First-principles data

formula; space group; system; functional; remark; result
insertion RhH(CO)4(g) + SiCl2(g) → Rh(SiHCl2)(CO)4(g); -; -; ωB97M-V//ωB97X-D3(BJ); this method missed its lab check on transition metals' reaction enthalpies; "ΔH_rxn at 298 K -185.7 kJ/mol; reaction Gibbs energy ΔrG at 100 °C and 1 bar -119.2 kJ/mol; reaction Gibbs energy ΔrG at 200 °C and 1 bar -100.5 kJ/mol; reaction Gibbs energy ΔrG at 300 °C and 1 bar -81.8 kJ/mol; reaction Gibbs energy ΔrG at 400 °C and 1 bar -63.2 kJ/mol"
a-InGaZnO4 terminated by OH at an areal density of 6.9 nm⁻²; -; "band of the O-H stretch of hydrogen-bonded OH bonded to Ga and In (the higher in wavenumber of 2 such; one mode per cell) at the reacting site before the step O-H* + O-WF5* → (O)2WF4* + HF (earlier: WF6 binds at O-H and loses F as HF), computational cell 1.2 nm² in area"; rev-vdW-DF2; "such values missed their lab check in r2SCAN+rVV10; one small patch, and a learned potential made the glass"; harmonic frequency 3509 cm^-1
amorphous In-Ga-Zn-O (In:Ga:Zn = 2:3:1); -; "O atom (bonded to 2 In and 2 Zn; 3.14 Å from the defect) at an O vacancy with one H 2.5 Å away (charge -1; as H on metal; the missing O was bonded to 2 Ga and 1 Zn; the metals nearest to the vacant site are Ga at 1.4 Å, Zn at 1.6 Å, Ga at 2.9 Å, Ga at 3.4 Å and Zn at 3.4 Å)"; HSE06 on r2SCAN geometries; "such values missed their lab check; a learned potential made the glass; metals trap two of the electrons, and in HSE06 such forms are almost never as stable as charge +1"; C_Q (e²qQ/h) of ¹⁷O -2.33 MHz
wurtzite GaN; P63mc; Pd on Ga's site, charge -1, spin 1, about Cs symmetry, nucleus: Ga with 4 N at 1.91 to 1.95 Å, 3.19 Å from the atom with the most spin; PBEsol on HSE06 geometries; -; "nuclear quadrupole coupling constant (NQCC) of gallium-69 -7.80 MHz; spin density integrated over the atom's Voronoi cell 0.007 electrons"